{"compound": "Fe1 Mn1 Ti2", "space_group": "Fm-3m", "system": "neutral iron on the manganese site (FeMn), 32-atom simulation cell, with respect to the elemental phases", "method": "MACE-MPA-0 (machine-learned potential)", "formation energy [eV]": -0.17}
{"compound": "Al1 Ca2 Cu4 Ge3", "space_group": "P-4m2", "system": "neutral copper vacancy (VCu) (site 3 of 3), 30-atom simulation cell, with respect to the elemental phases", "method": "r2SCAN+SOC", "remark": "doubtful: it includes the strain energy of another functional's geometry", "formation energy [eV]": 0.99}
{"compound": "In2 Pd1", "space_group": "I4/mcm", "system": "neutral indium on the palladium site (InPd), 24-atom supercell, Pd-rich conditions", "method": "hybrid DFT (HSE06)", "remark": "doubtful: it includes the strain energy of another functional's geometry", "formation energy [eV]": 2.95}
{"compound": "ordered Mg0.125Cd0.75Zn0.125S", "space_group": "P-42m", "system": "neutral sulfur vacancy (VS) (next to 3 Cd and 1 Mg), 32-atom simulation cell, with respect to the elemental phases", "method": "BEEF-vdW", "formation energy [eV]": 2.77}
{"compound": "Co1 Rh1 Si2 Sr1", "space_group": "I-4m2", "system": "neutral rhodium on the cobalt site (RhCo), 25-atom simulation cell, with respect to the elemental phases", "method": "DFT (PBEsol)", "formation energy [eV]": -1.01}
{"compound": "As2 Nb1 Si2 Ti1", "space_group": "P4mm", "system": "neutral silicon vacancy (VSi), 24-atom simulation cell, with respect to the elemental phases", "method": "hybrid DFT (HSE06)", "remark": "doubtful: it includes the strain energy of another functional's geometry", "formation energy [eV]": 2.34}
{"compound": "Ag3 K3 Sb2", "space_group": "R-3m", "system": "neutral silver vacancy (VAg), 32-atom simulation cell, with respect to the elemental phases", "method": "DFT (PBEsol)", "remark": "doubtful", "formation energy [eV]": 1.01}
{"compound": "ordered Sc2AsSe0.5S0.5", "space_group": "P2/m", "system": "neutral nitrogen interstitial (N_i), 32-atom simulation cell, with respect to the elemental phases", "method": "DFT (r2SCAN)", "formation energy [eV]": 0.61}
{"compound": "S1 Se3 Ta1 W1", "space_group": "P-3m1", "system": "neutral copper interstitial (Cu_i), 36-atom simulation cell, with respect to the elemental phases", "method": "MS-PBEl", "remark": "doubtful: it includes the strain energy of another functional's geometry", "formation energy [eV]": 1.00}
{"compound": "Mg1 O6 V2 Zr1", "space_group": "R3", "system": "neutral fluorine interstitial (F_i), 40-atom simulation cell, with respect to the elemental phases", "method": "r2SCAN+rVV10", "remark": "doubtful: the run may have ended in a false, metastable or unconverged electronic or spin state", "formation energy [eV]": -2.37}
{"compound": "RuAgO3", "space_group": "Pmmm", "system": "neutral Ag vacancy, 30-atom cell, from the pure elements", "method": "hybrid DFT (HSE06)", "remark": "doubtful: it includes the strain energy of another functional's geometry", "formation energy [eV]": 0.83}
{"compound": "Pb1 S2 Sn1", "space_group": "Pmmm", "system": "neutral sulfur vacancy (VS) (next to 6 Pb), 24-atom simulation cell, with respect to the elemental phases", "method": "DFT (r2SCAN)", "formation energy [eV]": 2.39}
{"compound": "La2 P1 Te1", "space_group": "R3m", "system": "neutral phosphorus vacancy (VP), 28-atom simulation cell, with respect to the elemental phases", "method": "DFT (LDA)", "remark": "doubtful: it includes the strain energy of another functional's geometry", "formation energy [eV]": 4.21}
{"compound": "Fe1 Ir4 Ru1", "space_group": "Pmmm", "system": "neutral ruthenium on the iridium site (RuIr) (next to 4 Fe, 7 Ir and 1 Ru), 36-atom simulation cell, with respect to the elemental phases", "method": "PET-OMat-S (machine-learned potential)", "formation energy [eV]": 0.16}
{"compound": "ordered NiSe0.5S1.5", "system": "neutral nickel vacancy (VNi) (next to 6 S) in a sheet, 36-atom simulation cell, with respect to the elemental phases", "method": "DFT (PBEsol)", "formation energy [eV]": 2.56}
{"compound": "Ba3Zn4Ga2", "space_group": "C2/m", "system": "neutral Ga vacancy, 27-atom cell, from the pure elements", "method": "BEEF-vdW", "remark": "doubtful: it includes the strain energy of another functional's geometry", "formation energy [eV]": 0.98}